Calculated properties

According to DFT (r2SCAN), a sheet of C2 Co1 N2 S2 has a largest local magnetic moment (spin contribution) of 2.544 μ_B.

According to optB88-vdW, Mo1 Nb2 Ru9 in No. 123 has a D(E) averaged from about 0.4 eV below to about 0.4 eV above E<sub>F</sub> of 1.048 states/eV per atom.

At the TPSS level, Mo1 Re1 S3 Se1 in No. 156 shows a net spin moment of 0.1 μ_B/atom.

At the r2SCAN+D3(BJ) level, Bi1 Sb1 Se1 Te2 in No. 8 shows a shortest center-to-vertex distance in the Se coordination polyhedron of 2.709 Å and a maximum distance from Se to its first-shell neighbors of 3.285 Å.

At the DFT (PBEsol) level, Ge1 Si13 in No. 146 shows a wavenumber of the lowest-lying optical phonon at the Brillouin zone centre (negative if imaginary) of 131.2 1/cm, an average high-frequency dielectric constant of 13.54 and an orientationally averaged refractive index in the long-wavelength limit of 3.680.

According to DFT (PBEsol), CoFeNi6 in Cmmm has a formation enthalpy of 0.0 eV per atom.

According to PET-OMat-S (machine-learned potential), Hf1 S2 Sb2 Sr1 in No. 99 has a mean atomic volume of 25 Å3/atom.

According to PET-OMAD-S (machine-learned potential), Mo1 N3 W2 in No. 156 has a formation enthalpy of -0.3 eV per atom.